First-principles data

GGA-PBE predicts that the (001) surface of ZrSi2 in Cmcm (7.3 Å film) has a work function Φ of 4.4 eV. When ZrSi2 (Cmcm) is measured, the work function is 3.9 eV (approximate mid-value of reported values). HSE predicts that the (11-20) surface of In2Ga2AlSb5 in R3m (6.8 Å film) has a calculated band gap Eg of 0.6 eV. GGA-PBEsol predicts that a (0001) slab of Fe₂O₃ in #167 (film 4.4 angstroms in thickness) (remark: doubtful) has a magnetic moment of 0.2 μ_B/atom. GGA-PBEsol predicts that AgAu₃Pt in #1 has a formation energy from the elements of 0.0 eV/atom. r²SCAN gives ZrHfSi₂ in #26 a N(E) within ~0.4 eV of EF of 0.266 states/eV per atom. TPSS predicts that SnHf₃Y₄O₁₄ in #166 has a hole effective mass mh* harmonically averaged over directions of 1.105 mₑ. PET-OMat-S (machine-learned potential) predicts that a (010) slab of Nb₂TaN₃ in #38 (film 7.4 angstroms in thickness) has a surface energy of 2.7 J m⁻². HSE06@PBE gives the neutral S vacancy (site 1 of 3) in a sheet of Ga₈Se₅S₃ (cell size N_atoms = 32) an electron affinity of 4.7 eV. GGA-PBEsol predicts that Cd₂Mg₂SeTe₃ in #5 has a Hill shear modulus of 13.20 GPa, a modulus of elasticity (Hill average) of 35.74 GPa and a polycrystalline Poisson's ratio ν (Hill average) of 0.354. GGA-PBEsol gives a (311) slab of bcc Sr (film 8.0 angstroms in thickness) a work function Φ of 2.5 eV. In the lab, Sr (phase not stated) shows a work function of 2.59 eV (polycrystal, less well substantiated, thermionic). GGA-PBEsol predicts that a substitutional Mg impurity at the Li site in Cr₃LiO₈ in #58 (sublattice concentration 1/4) (remark: not the ground state; doubtful: the cells may be in different spin or electronic states, so their differences needn't come from the stated change) has a M_tot per cell of 11.02 μB and a max. atomic spin moment ms of 2.028 μB. DFT-LDA predicts that SnZrS₄ in #12 (remark: doubtful: it includes the strain energy of another functional's geometry) has a formation energy from the elements of -1.1 eV/atom. rev-vdW-DF2 gives a substitutional O impurity at the C site in rock-salt ZrC in #225 (sublattice concentration 1/16) a N(E) within ~0.4 eV of EF of 0.186 states/eV per atom. r²SCAN predicts that a sheet of ScGe2SbS5 in P3m1 (1 layer) has a hole effective mass mh* harmonically averaged over directions of 0.441 mₑ. r²SCAN predicts that wurtzite CuCl in P63mc has a calculated minimum direct band gap of 0.908 eV. In the lab, CuCl (F-43m) shows a band gap of 3.4 eV (direct). DFT-LDA predicts that AgCo in #166 has a magnetic moment of 0.8 μ_B/atom.